| formula | symmetry | system | theory | remark | result |
|---|---|---|---|---|---|
| cubic SrB₆ | Pm3̄m | - | r2SCAN+D3(BJ) | - | K0 156 GPa |
| trigonal Pb₇Bi₂ | P3̄1m | under biaxial strain of -2.4% in the (0001) plane, other dimensions fixed | DFT (LDA) | doubtful: the k-mesh, or the interpolation on it, may be too coarse | N(E) within ~0.2 eV of EF 0.591 states/eV per atom; E_strained − E_unstrained 12.20 meV atom⁻¹; avg. in-plane stress (+ = tension) -3.080 GPa |
| orthorhombic MnFeGe | Pmmn | - | DFT-PBEsol | - | distance from Fe to its farthest first-shell neighbor 2.699 Å |
| tetragonal Cs₂MoBr₅I | I4mm | - | AM05 | - | magnetic moment 0.22 Bohr magnetons per atom |
| La2NOCl | P3m1 | - | SG4 | - | K0 71 GPa |
| trigonal Y₂O | P3̄m1 | - | HSE12s | - | calculated Eg 0.00 eV |
| orthorhombic BaCaCdSb₂ | Cmc2₁ | +1% strain applied along the [100] axis | M11 | - | calculated Eg 5.23 eV |
| V2Mo2SeTe7 | P3m1 | - | HSEsol | - | max. atomic spin moment ms 1.370 μB |
| triclinic In₃TeSeS₂ | P1 | - | PET-MAD-S 1.6 (machine-learned potential) | - | total energy minus that of the P1̄ configuration in which 80% of pairs are unlike -0.318 meV atom⁻¹ |
| cubic MoAg | Pm3̄m | - | EAM (force field) | - | Debye temperature (elastic) 363.4 K |
| Ba2ScBiTi2O9 | Cmmm | - | DFT-PBEsol | doubtful | mh* (harmonic average over directions) 1.320 m_e |
| tetragonal Pt₃AuZn₄ | P4/mmm | +1% strain applied along the [100] axis | DFT-PBEsol | - | N(E) within ~0.2 eV of EF 0.244 states/eV per atom; E_strained − E_unstrained 0.532 meV atom⁻¹; uniaxial stress σ (positive in tension) 1.341 GPa |
| Ba2AgTl4Al3 | P-4m2 | - | PET-OMat-S (machine-learned potential) | - | arithmetic mean of the Voigt and Reuss shear moduli 13.21 GPa; Young's modulus (Voigt–Reuss–Hill average) 35.29 GPa; stiffness matrix element C11 52.68 GPa; stiffness matrix element C12 23.36 GPa; stiffness matrix element C13 29.72 GPa; stiffness matrix element C33 51.88 GPa |
| tetragonal CaAl₂S₄ | I422 | -0.8% strain applied along the [100] axis | HSEsol | doubtful | mh* (harmonic average over directions) 1.011 m_e |
| orthorhombic TiSn₄ | Cmmm | - | HISS+SOC | - | N(E) within ~0.4 eV of EF 0.316 states/eV per atom |
| trigonal SrSn₂Te₃ | P3̄m1 | - | DFT (LDA) | - | conduction-band effective mass 0.16 m_e |
| cubic Rb₂NaFeBr₆ | Fm3̄m | - | mBEEF | not the ground state | E_f -1.50 eV atom⁻¹ |
| orthorhombic Cu₃TeF₈ | C222 | lattice fixed to that of Ag₃TeF₈ | DFT (LDA) | doubtful: it relaxed to a cell whose proportions differ from the given one's by over 8% | max. atomic spin moment ms 0.307 μB |
| Ni2In-type SrF₂ | P6₃/mmc | under 12 GPa pressure | DFT-PBEsol | - | median optical excitation energy 13.91 eV |
| rhombohedral RbDyO₂ | R3̄m | - | hybrid DFT (HSE06) | - | magnetic moment 1.25 Bohr magnetons per atom |
| tetragonal CO₂ | P4₂/mnm | under 4 GPa pressure | GW (G0W0@r2SCAN) | - | calculated Eg 10.51 eV |
| tetragonal Li₃CrO₈ | I4̄2m | - | DFT-PBEsol | doubtful | mh* (harmonic average over directions) 2.513 m_e |
| rhombohedral In₄AuSb₅ | R3̄m | - | DFT (r2SCAN) | - | atomic volume 27.2 Å^3/atom |
| tetragonal BeMgO₂ | I4̄2d | - | TM | - | E_f -2.66 eV atom⁻¹ |